{"compound": "akimotoite (MgSiO3)", "space_group": "R-3", "system": "F on O's site", "method": "the study of a defect in HSE06 (with r2SCAN's lattice and size correction)", "HSE06 fluorine donor ionization energy [eV]": 1.26, "HSE06 acceptor ionisation energy of the defect, measured from the top of the valence band [eV]": 6.88, "HSE06-calculated depth ΔE of the deepest defect level from the closer of Ec and Ev [eV]": 1.26}